{"compound": "Rb3Cu2NiBr8", "space_group": "P21/m, #11", "method": "HSE06 hybrid DFT", "theoretical VBM–CBM gap [eV]": 0.00}